{"formula": "methylated amorphous SiO2 (a model of SiOCH), with 2.8 Si-CH3 and 1.4 OH per nm²", "case": "reaction C4H7O2* + H* → nPrCOOH at a full inhibitor layer of butanoic acid (bound by nPrCOOH + OH* → C4H7O2* + H2O; 0.7 per nm²), 1.45 nm² cell", "xc": "r2SCAN+rVV10", "remark": "one patch of a glass that a learned potential made; the saddle may be that of another motion; the slab may have a lower form", "partial charge of the reacting Si atom at the transition state from Bader analysis [e]": 3.34, "partial charge of the reacting H atom at the transition state from Bader analysis [e]": 0.62}